Calculated properties

- Si0.5Ge0.5(100)-(2×1), with one Cl on each dimer atom, etch step (*Si)GeCl3 + Cl(g) → *Si• + GeCl4(g) (Cl• breaking the last Ge-Si back bond, from the Ge side; once the site has reacted with 2 Cl2), at a site where one Ge atom starts bonded to Cl at 2.17, Cl at 2.17, Cl at 2.17, Si at 2.52 Å, 1.22 nm² cell: r²SCAN+rVV10 (remark: includes the strain of a crowded layer; one random arrangement of the alloy) zero-point correction to the activation barrier (from the adsorbed state) -0.01 eV
- dimerized Si(100)-(2×1) with one terminal Si-H bond per dimer atom, etch step (*Si)SiI3 → *SiI + SiI2(g) (SiI2 leaving; once the site has reacted with 2 HI), 1.18 nm² cell: r²SCAN+rVV10 zero-point correction to the activation barrier -0.03 eV
- F-covered α-quartz SiO$_{2}$(0001) at 9.7 F nm⁻², etch step (*O)2SiF2 + Cl2(g) → (*O)SiClF2 + *OCl (Cl2 breaking the Si-O back bond), 1.44 nm² cell: r²SCAN+rVV10 zero-point correction to the activation barrier (from the adsorbed state) -0.01 eV, zero-point correction to the transition-state energy (relative to the separated reactants) 0.00 eV, zero-point correction to the adsorption energy before reaction 0.02 eV, zero-point correction to the reaction energy (from the separated reactants to the product) 0.01 eV
- 2×1-reconstructed Ge(100) with each dimer atom terminated by one H, reaction Ge-H* + SiH(NMe2)3 → Ge-SiH(NMe2)2* + HNMe2 (ligand exchange on a hydrogen-ended surface), 1.28 nm² cell: r²SCAN+rVV10 zero-point correction to the activation barrier (from the adsorbed state) 0.14 eV, zero-point correction to the transition-state energy (relative to the separated reactants) 0.15 eV, zero-point correction to the adsorption energy before reaction 0.01 eV, zero-point correction to the reaction energy (from the separated reactants to the separated products) 0.07 eV
- hydroxylated α-Al$_{2}$O$_{3}$(0001), with 15.3 bridging OH per nm², reaction O-H* + GeH4 → O-GeH3* + H2 (first ligand exchange), 1.37 nm² cell: r²SCAN+rVV10 zero-point correction to the activation barrier (from the adsorbed state) -0.06 eV, zero-point correction to the transition-state energy (relative to the separated reactants) -0.03 eV, zero-point correction to the adsorption energy before reaction 0.03 eV, zero-point correction to the reaction energy (from the separated reactants to the separated products) -0.16 eV